Computed values

At the rMS-RPBEl level, rhombohedral Cd$_2$Ir$_3$Zr$_2$ (R$\bar{3}$m, no. 166) (-1.2% uniaxial strain along [1-100]) shows a density of states N(E) averaged over approximately E$_F$ ± 0.2 eV of 0.505 states/eV per atom.
At the r2SCAN-L level, YGe3 (Cmcm) (+2.4% biaxial strain in the (010) plane, other dimensions held) shows a density of states N(E) averaged over approximately E$_F$ ± 0.2 eV of 0.334 states/eV per atom.
At the HSE06 level, C15 Cr$_2$Nb (Fd$\bar{3}$m, no. 227) (+0.5% biaxial strain in the (001) plane) shows a density of states N(E) averaged over approximately E$_F$ ± 0.2 eV of 0.574 states/eV per atom, an elastic strain energy of 0.322 meV atom⁻¹ and a mean in-plane stress σ$_∥$ (positive = tensile) of 0.466 GPa.
According to r²SCAN, tetragonal HfRh$_2$Zn (P4/mmm, no. 123) has a density of states N(E) averaged over approximately E$_F$ ± 0.2 eV of 0.142 states/eV per atom, a direction-averaged ω$_p$ of 2.920 eV, a Drude plasma frequency for light polarized in the basal plane of 2.836 eV, an unscreened plasma frequency along c of 3.081 eV, a ρ × λ (directional average) of 37.81 10⁻¹⁶ Ω m² and a resistivity–mean free path product in the basal plane of 41.10 10⁻¹⁶ Ω m².
According to HSE06, tetragonal AuBa$_2$CoN (P4/mmm, no. 123) (at 1.5 GPa) has a density of states N(E) averaged over approximately E$_F$ ± 0.2 eV of 0.373 states/eV per atom.
According to optB88-vdW, tetragonal AgMoPt$_2$ (P4/mmm, no. 123) has a density of states N(E) averaged over approximately E$_F$ ± 0.2 eV of 0.561 states/eV per atom and a mean carrier speed at the Fermi energy of 5.501 10⁵ m/s.
According to r2SCAN+SOC, rhombohedral MoPd$_2$ (R$\bar{3}$m, no. 166) has a density of states N(E) averaged over approximately E$_F$ ± 0.2 eV of 0.985 states/eV per atom and a mean carrier speed at the Fermi energy of 4.328 10⁵ m/s.
At the rSCAN level, MgCuZn (I4mm) shows a density of states N(E) averaged over approximately E$_F$ ± 0.2 eV of 0.234 states/eV per atom and a mean carrier speed at the Fermi energy of 11.87 10⁵ m/s.
According to PBEsol, TaMo4 (R-3m) has a density of states N(E) averaged over approximately E$_F$ ± 0.2 eV of 0.489 states/eV per atom.
At the LDA level, PtNbSe4 (P2/m) (on the lattice of ZrNbSe4) shows a density of states N(E) averaged over approximately E$_F$ ± 0.2 eV of 0.546 states/eV per atom.
According to PBEsol, tetragonal Cu$_5$NiPt$_2$ (I4/mmm, no. 139) (+2% biaxial strain in the (100) plane) (remark: doubtful: the average over energy may be far from the value at the Fermi level itself, and can even change the other way) has a density of states N(E) averaged over approximately E$_F$ ± 0.2 eV of 0.762 states/eV per atom.
At the LDA level, tetragonal ordered W$_{0.5}$Mo$_{0.5}$Pt$_2$ (P4/mmm, no. 123) (+2.4% uniaxial strain along [001]) shows a density of states N(E) averaged over approximately E$_F$ ± 0.2 eV of 0.654 states/eV per atom and a uniaxial stress (tension positive) of 7.956 GPa.